Computed values

* NbMoCSi (P3m1), P3m1 order with 57% unlike pairs: r²SCAN density 7.197 g/cm³, mean distance to the nearest neighbour 2.295 Å, lattice constant a 6.000 Å, lattice constant c 6.777 Å
* Ge₄S₂SeTe (Pmmm): GGA-PBE formation energy -0.12 eV/atom
* PdNi₃Ge₄ (palladium nickel germanide) (Pm): revPBE density of states within about 0.2 eV of the Fermi level 0.328 states/eV per atom
* TiMoSTe₃ (P3m1), on the lattice of WMoSTe3: rev-vdW-DF2 density of states within about 0.2 eV of the Fermi level 0.555 states/eV per atom
* CsRbSnI₆ (cesium rubidium tin iodide) (F4̄3m): HSE calculated smallest direct gap 0.965 eV
* Ca₂PbP₂ (calcium lead phosphide) (P4̄m2): DFT-LDA calculated band gap 0.00 eV
* InGaZnO₄ (indium gallium zinc oxide) (R3m), -2.4% biaxial strain in the (0001) plane: GGA-PBEsol energy relative to the unstrained cell 12.72 meV/atom, mean in-plane stress, positive in tension -7.371 GPa
* GePH6F, sheet: DFT-LDA mean electron effective mass 0.50 m_e